P63/mmc C(0001) on Pm-3m K3OI(100) by r2SCAN+rVV10 (remark: this method failed a lab check: work of separation) → work of separation per unit area 0.401 J/m2
Fm-3m Cu(111) on P63/mcm Ta5N6(0001) by r2SCAN+rVV10 → work of separation per unit area 2.71 J/m2, shortest interatomic distance across the interface 2.68 Å, contact potential difference Φ(Cu) − Φ(Ta5N6) 0.813 eV
cubic TbHg(100) on top of cubic SrO(100), coincidence cell 2 by r2SCAN+rVV10 (remark: this method failed a lab check: work of separation) → work of separation per unit area 1.01 J/m2
cubic CsBr(110) on top of tetragonal CuGaS2(110) by r2SCAN+rVV10 → work of separation per unit area 0.374 J/m2, shortest interatomic distance across the interface 2.50 Å, interface dipole Δ -2.14 eV
P-3m1 MgCl2(0001) on Pnma PbBr2(001) by r2SCAN+rVV10 → work of separation per unit area 0.172 J/m2, shortest interatomic distance across the interface 3.45 Å, interface dipole Δ 0.0161 eV
α-Pt2Si(112) on top of hexagonal ZnO(11-20) by r2SCAN+rVV10 (remark: this method failed a lab check: work of separation) → work of separation per unit area 1.56 J/m2
cubic MgSe(100) on top of rhombohedral La2GeI2(0001), coincidence cell 2 by r2SCAN+rVV10 → work of separation per unit area 0.246 J/m2, shortest interatomic distance across the interface 3.50 Å, interface dipole Δ 0.177 eV
Fm-3m Pt(110) on Pnma Ir2Si(100), fit 3 by r2SCAN+rVV10 → work of separation per unit area 4.75 J/m2, shortest interatomic distance across the interface 2.46 Å, contact potential difference Φ(Pt) − Φ(Ir2Si) 0.965 eV